compound  space group  case  functional  calculated band-gap energy [eV]  expt.
zinc-blende ZnTe  -  -  GGA-PBE  1.1  band gap 2.25 eV (sphalerite, at Γ)
orthorhombic PdRb2Te2  Immm, no. 71  (100)-oriented surface, film 6.0 angstroms in thickness  optB88-vdW  0.0  -
monoclinic MnLi2O2F  Cc, no. 9  (010)-oriented surface, film 13.1 angstroms in thickness  LDA+U  0.6  -
monoclinic Al8YK  C2/m, no. 12  -  LDA  0.0  -
rhombohedral ScLiTe2  R3m, no. 160  -  HSE06  2.1  -
monoclinic Ga3PAsSb  Cm, no. 8  -  PBE0@PBE  1.4  -
monoclinic ordered Cd0.5Zn0.5AsS3  C2, no. 5  -  r2SCAN+rVV10  1.9  -
monoclinic AlPN2  C2/m, no. 12  two-dimensional structure, 2L  PW91  1.5  -
ferroelectric lithium metaniobate  -  -  GGA-PBEsol  3.5  band gap 4.0 eV (trigonal)
trigonal ordered GaSe0.5S0.5  P-3m1, no. 164  two-dimensional structure, 3L  HSE06@PBE  2.3  -
tetragonal ordered Hf2.5Zr0.5SiO8  I-4m2, no. 119  -  r²SCAN  4.5  -
BiSbTe3  C2/m  sheet, 1 layer  vdW-DF2  1.0  -